Simulation summary

| formula | case | functional | remark | ¹¹⁵In nuclear quadrupole coupling constant (C_Q) [MHz] |
|---|---|---|---|---|
| amorphous multicomponent oxide with In, Ga and Zn cations in a mole ratio of 1:1:2 | In atom (bonded to 4 O at 2.05 to 2.11 Å), defect-free quenched configuration #3 | r²SCAN with semicore states | such values missed their lab check, which had only other elements; a learned potential made the glass | -168 |